Simulation summary

| Compound | Symmetry | Functional | Elastic stiffness coefficient c44 [GPa] | Poisson's ratio (Voigt–Reuss–Hill average) | Speed of sound (longitudinal, polycrystalline) [km s⁻¹] | Shear sound speed (polycrystalline) [km s⁻¹] | Debye characteristic temperature from elastic data [K] |
|---|---|---|---|---|---|---|---|
| cubic TaAgO3 | No. 221 | r2SCAN | 69.08 | 0.304 | 6.339 | 3.362 | 483.3 |